DFT results

## rock-salt rubidium iodide, P = 1 GPa
MACE-MPA-0+D3(BJ) (machine-learned potential) results
bulk elastic modulus: 17 GPa
experiment: RbI (Fm-3m) at ambient pressure: bulk modulus 10.8 GPa (298 K, compressibility)

## CuAl3 [P-3m1]
PBE results
bulk elastic modulus: 93 GPa

## MgLu [Pm-3m, no. 221], in the MgY lattice
PBE results
bulk elastic modulus: 36 GPa

## NaScZn$_4$As$_4$ [P2/m, no. 10]
PET-OMat-S (machine-learned potential) results
bulk elastic modulus: 59 GPa